According to r²SCAN, the 12 non-hydroxyl O atoms (those within 4 Å of the defect) at interstitial H (charge -1; as a hydroxyl; nearest metals Zn at 2.4 Å, In at 2.5 Å, Zn at 2.6 Å, In at 2.6 Å and Zn at 2.8 Å) in amorphous ternary oxide containing indium and zinc in a mole ratio of 1 to 3 (remark: not checked against measurements; a learned potential made the glass; metals trap two of the electrons, and in HSE06 such forms are almost never as stable as charge +1; includes a lasting rearrangement of the glass; without the cell's charged background, about 0.2 eV higher per unit of positive charge) has an average initial-state O 1s core-level binding energy shift relative to the same atoms in the defect-free structure of -0.07 eV.
According to r²SCAN, the 11 O atoms (those within 4 Å of the defect) at an O vacancy (charge 0; the missing O was bonded to 1 In and 3 Zn; nearest metals Zn at 1.5 Å, Zn at 1.7 Å, Zn at 1.8 Å, In at 2.3 Å and Zn at 3.3 Å) in amorphous oxide with a metal composition of In:Ga:Zn = 1:1:4 (remark: not checked against measurements; a learned potential made the glass) has an average initial-state O 1s core-level binding energy shift relative to the same atoms in the defect-free structure of 0.15 eV.
At the r²SCAN level, the 11 non-hydroxyl O atoms (those within 4 Å of the defect) at interstitial H (charge +1; as a hydroxyl; nearest metals Zn at 2.5 Å, In at 2.6 Å, Ga at 2.6 Å, Zn at 2.6 Å and Zn at 2.8 Å) in low-density a-InGaZnO$_{4}$ model with ρ = 4.75 g·cm⁻³ (remark: not checked against measurements; a learned potential made the glass; includes a lasting rearrangement of the glass; without the cell's charged background, about 0.2 eV higher per unit of positive charge) shows an average initial-state O 1s core-level binding energy shift relative to the same atoms in the defect-free structure of -0.22 eV.
At the r²SCAN level, the 12 O atoms (those within 4 Å of the defect) at an O vacancy holding one H (charge +1; as H on metal; the missing O was bonded to 4 In; nearest metals In at 2.0 Å, In at 2.3 Å, In at 2.4 Å, In at 2.4 Å and In at 3.4 Å) in amorphous oxide with a metal composition of In:Ga:Zn = 3:1:2 (remark: not checked against measurements; a learned potential made the glass; the structure isn't a minimum in HSE06; includes a lasting rearrangement of the glass; without the cell's charged background, about 0.2 eV higher per unit of positive charge) shows an average initial-state O 1s core-level binding energy shift relative to the same atoms in the defect-free structure of 0.09 eV.